DFT results

Task: estimate the r2SCAN meta-GGA result for tetragonal La2Sc2CSb2 [I4/mmm].
Answer: net spin moment (with spin-orbit coupling) 1.22 μB per formula unit

Task: estimate the HSE06 hybrid DFT result for monoclinic BeNiGe2O6 [C2/c].
Answer: sizes of the largest moments within atomic spheres (Ni) 1.72 μB

Task: estimate the r2SCAN meta-GGA result for Hf2ZrC3 [P-3m1] (remark: metallic, and in good metals electrons carry most of the heat).
Answer: electronic thermal conductivity by Wiedemann Franz at 300 K 51 W/(m K), bulk over shear modulus 1.29, longitudinal sound speed 6.80 km/s, transverse sound speed 4.20 km/s, mean sound speed 4.64 km/s, Debye temperature 592 K and minimum lattice thermal conductivity 1.6 W/(m K)

Task: estimate the r²SCAN+rVV10 result for tetragonal TlICl [I4/mmm].
Answer: electrons per atom (filled shells, Tl 6s) 1.9, band centre from the valence band top (filled shells, Tl 6s) -3.48 eV, electrons per atom (filled shells, Tl 6p) 0.8, electrons per atom (filled shells, I 5p) 4.9, band centre from the valence band top (filled shells, I 5p) -1.84 eV and electrons per atom (filled shells, Cl 3p) 5.4

Q: What does r²SCAN+rVV10 give for orthorhombic AgScSnSe4 [Imma]?
A: The field gradient Vzz (Sn) is -2.42 ×10²¹ V/m² and the field gradient's asymmetry (Sn) is 0.83.

Task: estimate the r²SCAN+U+rVV10 result for trigonal (NH4)2CrF5·6H2O [P-3c1].
Answer: Curie Weiss temperature -0.15 K

Q: What does r2SCAN meta-GGA give for cubic RhAu7 [Fm-3m]?
A: The interband ε2 (3 eV) is 7.6 and the interband ε2 (5 eV) is 5.6.

Q: What does r²SCAN+rVV10 give for hexagonal YScH2Br4 [P-6m2]?
A: The energy above hull is 17 meV/atom, the cohesive energy is 4.02 eV/atom and the density is 4.57 g/cm³.

Task: estimate the HSE06 hybrid DFT result for orthorhombic La4AcN5 [Immm].
Answer: calculated band gap 0.62 eV

Task: estimate the r²SCAN shifted to the HSE06 gap result for Ac2BiIrO8 [P-1].
Answer: refractive index at long wavelengths 2.26, electronic permittivity 5.10, refractive index at 589 nm 2.47, birefringence at long wavelengths 0.372, birefringence at 589 nm 0.517 and onset of direct absorption at 1 per μm 2.25 eV

Task: estimate the r2SCAN meta-GGA result for tetragonal Rh4IrGa5 [P4/mmm].
Answer: interband ε2 (3 eV) 12 and interband ε2 (5 eV) 5.1

Task: estimate the r²SCAN+rVV10 result for rhombohedral LiInSn2Cl6 [R3].
Answer: calculated least direct gap 2.70 eV and calculated band gap with spin-orbit coupling 2.54 eV

Task: estimate the r2SCAN meta-GGA result for orthorhombic Ca3Al2N4 [Pnna].
Answer: electron effective mass 0.45 m_e

Q: What does r2SCAN meta-GGA give for monoclinic Cu5Au5Zn2 [C2/m]?
A: The mean Bader charge (Cu) is 0.23 e, the mean Bader charge (Au) is -0.46 e and the mean Bader charge (Zn) is 0.57 e.

Task: estimate the r2SCAN meta-GGA result for SrSn(PO4)2 [C2/c].
Answer: electron mass (along b) 0.52 m_e, electron mass (at 12° from the normal to the ab plane) 0.77 m_e and electron mass (at 12° from a) 0.83 m_e

Q: What does r2SCAN meta-GGA give for tetragonal AcFeCoB2 [I-4m2]?
A: The interband ε2 (0.5 eV) is 27, the interband ε2 (0.75 eV) is 37, the interband ε2 (1 eV) is 25, the interband ε2 (1.25 eV) is 19, the interband ε2 (1.5 eV) is 20 and the interband ε2 (2 eV) is 15.

Task: estimate the r2SCAN meta-GGA result for tetragonal MgHfRh2 [P4/mmm].
Answer: quadrupole coupling size (Hf) 261 MHz, highest NQR line (Hf) 55.9 MHz, field gradient Vzz (Rh) -6.47 ×10²¹ V/m² and field gradient's asymmetry (Rh) 0.19

Q: What does r²SCAN+U give for orthorhombic SrMn2CrF8 [Cmmm]?
A: The calculated least direct gap is 1.98 eV.

Task: estimate the r2SCAN meta-GGA result for tetragonal Sr2InTaO6 [I4/m].
Answer: electron density of states mass 1.1 m_e, effective density of conduction states at 300 K 2.7e+19 per cm³, distance to the next conduction band 0.20 eV, hole mass 2.7 m_e, hole density of states mass 9.9 m_e and effective density of valence states at 300 K 7.8e+20 per cm³

Task: estimate the r2SCAN meta-GGA result for TmFe4Si2 [Pnnm].
Answer: shear modulus 77.2 GPa, Young's modulus 197 GPa, Poisson ratio 0.27, density 7.64 g/cm³, hydrostatic bulk modulus 143 GPa and universal anisotropy index 0.71

Q: What does r2SCAN meta-GGA give for monoclinic IrPtP [P21/c]?
A: The field gradient Vzz (P) is -2.94 ×10²¹ V/m² and the field gradient's asymmetry (P) is 0.69.

Q: What does r²SCAN+rVV10 give for triclinic C14H10Hg2S2 [P-1]?
A: The electrons per atom (filled shells, Hg 5d) is 9.8, the band centre from the valence band top (filled shells, Hg 5d) is -6.47 eV, the electrons per atom (filled shells, C 2p) is 3.2, the band centre from the valence band top (filled shells, C 2p) is -5.15 eV, the electrons per atom (filled shells, H 1s) is 0.6 and the band centre from the valence band top (filled shells, H 1s) is -5.58 eV.

Q: What does r2SCAN meta-GGA give for orthorhombic Sc2ZrN3 [Immm]?
A: The absorption of a small sphere in water (400 to 700 nm) is 13 μm²/μm³ and the absorption of a small sphere in water (700 to 1350 nm) is 32 μm²/μm³.

Q: What does r2SCAN meta-GGA give for trigonal BaZnO2 (barium zincate) [P3121]?
A: The hole mass (in the ab plane) is 3.8 m_e and the hole mass (along c) is 4.4 m_e.